PBEsol on rescaled r2SCAN geometries predicts that one additional F atom incorporated in an amorphous W64B20N16 matrix (mean over cells, most stable site half filled in equilibrium with ideal F2 gas) (remark: not checked against measurements; a most stable site has a host atom moved to another place, and a lower one may have been missed; a site's energy may be too low, if the glass itself settled; a cell of the glass isn't fully settled; a learned potential made the glass) has a log₁₀(p/bar) of the gas at 25 °C of -68.3, a log₁₀(p/bar) of the gas at 100 °C of -52.9 and a log₁₀(p/bar) of the gas at 400 °C of -25.7.